First-principles data

| Compound | Case | Theory | Remark | Result |
|---|---|---|---|---|
| gas-phase reaction HCHO → CO + H2 | - | ωB97M-V//PBE0-D3(BJ) | not checked against measurements | ΔrH(298 K) 0.8 kJ/mol |
| gas-phase reaction Nb(NtBu)H(NEt2)2 → Nb(NtBu)(NEt2) + HNEt2 | - | PBE0-D3(BJ) | not checked against measurements; a ground state's spin is unsure | ΔH_rxn at 298 K 295.2 kJ/mol; ΔrS(298 K, 1 bar) 211 J/(mol K) |
| gas-phase reaction SiH2Cl2 + CH3OH → SiHCl2OCH3 + H2 | - | CCSD(T)//ωB97X-D3(BJ) | - | ΔrH(298 K) -109.6 kJ/mol |
| gas-phase reaction Si(CH3)3(OCH3) + Si(OH)3(Si(OH)3) → Si(CH3)3(Si(OH)3) + Si(OH)3(OCH3) | second reactant: a molecular model of an oxygen vacancy, which is an Si-Si bond; surface modeled: silica | PW6B95-D3(BJ)//ωB97X-D3(BJ) | not checked against measurements | ΔrH(298 K) -15.1 kJ/mol |
| the gas-phase reaction SnMe3(NHEt) → SnMe3(NH2) + C2H4 | - | PBE0-D3(BJ) | not checked against measurements | ΔH_rxn at 298 K 76.8 kJ/mol; ΔrS(298 K, 1 bar) 160 J/(mol K) |
| abstraction SiH2I2(g) + Cl(g) → SiHI2(g) + HCl(g) | - | PW6B95-D3(BJ)//ωB97X-D3(BJ) | - | ΔrH(298 K) -74.7 kJ/mol |
| the gas-phase reaction CH3CH2CHCH2 → CH3CHCHCH2 + H | - | ωB97M-V//PBE0-D3(BJ) | not checked against measurements | ΔrH(298 K) 350.2 kJ/mol |
| gas-phase reaction Ir(hfac)3 + H2O → Ir(OH)(hfac)2 + Hhfac | hfac: hexafluoroacetylacetonato | ωB97M(2)//PBE0-D3(BJ) | not checked against measurements | ΔH_rxn at 298 K 196.2 kJ/mol |
| gas-phase reaction SiCl3N(CH3)2 → SiCl3N(CH2)(CH3) + H | - | RPBE//PBE0-D3(BJ) | not checked against measurements | ΔrH(298 K) 363.4 kJ/mol |
| gas-phase reaction Pt(MeCp)(CH3)3 → Pt(CH3)3 + MeCp | - | ωB97M(2)//PBE0-D3(BJ) | not checked against measurements; far from the other functionals | ΔrH(298 K) 341.9 kJ/mol |
| abstraction AlH(CH3)2(g) + H(g) → AlH(CH2)(CH3)(g) + H2(g) | - | PBE0-D3(BJ)//ωB97X-D3(BJ) | - | ΔrH(298 K) -16.1 kJ/mol |
| the gas-phase reaction CH2C(NH2)NH2 → CH2CNH2 + NH2 | - | optB88-vdW//PBE0-D3(BJ) | not checked against measurements | ΔrH(298 K) 408.6 kJ/mol |